Calculated properties

[DFT-r2SCAN] Ba2AgAuSb2 in P-6m2, Sn at the Sb position (next to 3 Ag), on 1 of 8 sublattice sites: lattice constant a = 4.807 Å, lattice constant c = 9.508 Å, mean distance from the doped site to its 3 nearest neighbours = 2.742 Å, change in volume per atom = 0.503 %
[rVV10] FeNiTe in P-3m1 (remark: without LO-TO splitting): highest zone-center phonon frequency = 251 cm⁻¹